| Crystal | Case | Theory | Remark | Energy of the exchange reaction between the bare film and HF, evolving H2O, per O replaced by 2 F (negative if exothermic) [eV] |
|---|---|---|---|---|
| free-standing (001) slab of tetragonal (P42/nmc) HfO2 with 4 cation layers | indexed on a 3.6 × 3.6 × 5.2 Å cell, with 2 × (O replaced by 2 F) on each face per 25 Å² cell | r²SCAN+rVV10 | not checked against measurements; the film left that phase as it relaxed, and what it became depends on the search; the bare film is only metastable | -2.554 |